| Formula | System | Functional | Remark | log10(θ) at adsorption-desorption equilibrium for the intact molecule, 250 °C, reactions ignored |
|---|---|---|---|---|
| OH-terminated amorphous SiO2 (4.1 OH nm⁻²) | pentakis(dimethylamido)tantalum adsorbed on a full inhibitor layer of acetic acid (bound by AcOH + OH* → C2H3O2* + H2O; 3.4 per nm²), less one molecule per cell,, A = 1.45 nm², P = 10 Pa | transition-state theory on rev-vdW-DF2//r²SCAN+rVV10 | not checked against measurements; one patch of a glass that a learned potential made; the slab has a lower form; with estimated vibrations | -9.7 |
| amorphous Si3N4 with surface densities of 4.3 NH2 and 4.3 NH per nm² | HfCl4 adsorbed on a full inhibitor layer of benzotriazole (bound by benzotriazole + NH2* → C6H4N3* + NH3; 3.4 per nm²), A = 1.16 nm², P = 10 Pa | transition-state theory on optB88-vdW//r²SCAN+rVV10 | not checked against measurements; one patch of a glass that a learned potential made; the slab has a lower form; with estimated vibrations | -6.1 |
| OH-terminated amorphous HfO2 (6.7 OH nm⁻²) | tricarbonyl(trimethylenemethane)ruthenium adsorbed on a full inhibitor layer of butanethiol (bound by BuSH + OH* → C4H9S* + H2O; 3.3 per nm²), A = 1.19 nm², P = 10 Pa | transition-state theory on ωB97M-V//r²SCAN+rVV10 | not checked against measurements; one patch of a glass that a learned potential made; with estimated vibrations | -6.9 |
| clean W(110) | Mo(CO)6 adsorbed on a full inhibitor layer of trimethylamine (bound by NMe3 → C3H8N* + ½ H2; 3.4 per nm²), A = 1.48 nm², P = 10 Pa | transition-state theory on rev-vdW-DF2//r²SCAN+rVV10 | not checked against measurements; with estimated vibrations | -9.5 |
| OH-terminated amorphous Al2O3 (7.2 OH nm⁻²) | HfCl4 adsorbed on a full inhibitor layer of (dimethylamino)trimethylsilane (bound by SiMe3(NMe2) + H* → SiC3H9* + C2H7N; 2.7 per nm²), A = 1.11 nm², P = 10 Pa | transition-state theory on optB88-vdW//r²SCAN+rVV10 | not checked against measurements; one patch of a glass that a learned potential made; the slab has a lower form; with estimated vibrations | -6.8 |
| bare TiN(100) | tetrakis(dimethylamido)zirconium adsorbed on a full inhibitor layer of bis(dimethylamino)dimethylsilane (bound by SiMe2(NMe2)2 → SiC4H12N* + C2H6N*; 1.1 per nm²), less one molecule per cell,, 1.78 nm² cell, gas at 10 Pa | transition-state theory on r²SCAN+rVV10 | not checked against measurements; its electronic state is in doubt; with estimated vibrations | 0.0 |
| clean Ru(0001) | bis(ethylcyclopentadienyl)ruthenium adsorbed on a full inhibitor layer of benzenethiol (bound by PhSH → C6H5* + S* + ½ H2; 1.9 per nm²), less one molecule per cell,, A = 1.57 nm², P = 10 Pa | transition-state theory on rev-vdW-DF2//r²SCAN+rVV10 | not checked against measurements; the inhibitors move aside, over an unknown barrier; with estimated vibrations | -0.1 |
| clean Cu(111) | SiH4 adsorbed, A = 0.88 nm², P = 10 Pa | transition-state theory on rev-vdW-DF2//r²SCAN+rVV10 | this method missed its lab check on desorption | -9.1 |
| clean Mo(110) | bis(ethylcyclopentadienyl)ruthenium adsorbed on a full inhibitor layer of 3-hexyne (bound by hexyne → C6H9* + ½ H2; 3.3 per nm²), A = 1.54 nm², P = 10 Pa | transition-state theory on optB88-vdW//r²SCAN+rVV10 | not checked against measurements; with estimated vibrations | -5.7 |